First-principles data

Li2Mg (I4/mmm) was studied in PBE (remark: doubtful: the cell and its end members may not have kept one structure), where its enthalpy of mixing ΔH_mix with respect to pure P63/mmc magnesium and P63/mmc lithium equals -44.57 meV atom⁻¹.